Simulation summary

Task: estimate the DFT (PBEsol) result for interstitial Y in Al3Y (space group P63/mmc) (remark: the same calculation in r2SCAN missed its lab check on diffusion in compounds; a lower path may exist).
Answer: diffusion barrier along [001] with the lowest metastable state along the pathway as the energy zero 1.15 eV

Q: What does PBEsol on r2SCAN geometries give for one impact of a neutral 25 eV He atom on surface-fluorinated monoclinic HfO2(-111) (F areal density 18.3 nm⁻²) (incident along the normal, on a line that passes 1.14 Å from F 1.0 Å above the top and 1.30 Å from Hf 0.5 Å below the top, slab at 0 K, at the moment of the greatest force on the projectile) (remark: not checked against measurements; one trajectory, not a mean)?
A: The system potential energy measured from that of the unperturbed target and the free projectile is 16.03 eV.

Task: estimate the HSE06 on r2SCAN geometries result for an O atom (bonded to 1 In and 2 Ga; 3.08 Å from the defect) at an O vacancy (charge +2; the missing O was bonded to 3 Ga; nearest metals Ga at 2.3 Å, Ga at 2.3 Å, Ga at 2.9 Å, Zn at 3.0 Å and Ga at 3.0 Å) in amorphous In-Ga-Zn-O (In:Ga:Zn = 1:4:1) (remark: such values missed their lab check; a learned potential made the glass; includes a lasting rearrangement of the glass).
Answer: ¹⁷O quadrupole coupling C_Q (eQV_zz/h) 6.03 MHz

Q: What does r2SCAN+rVV10 on rescaled r2SCAN geometries give for an interstitial Ar atom (Ar_i) in cubic platinum dialuminide (space group Fm-3m) (Ar takes a site of Pt and pushes that atom out, under 1 bar of Ar, if no compound forms) (remark: not checked against measurements; the lowest interstitial has a host atom off its site, which may take a high barrier to reach; in the undisturbed crystal it would dissolve less, bind to vacancies much more strongly and perhaps move faster)?
A: The log10 of the argon solubility (atoms per host atom) at 100 °C is -68.5, the log10 of the argon solubility (atoms per host atom) at 400 °C is -40.5 and the log10 of the argon solubility (atoms per host atom) at 800 °C is -27.5.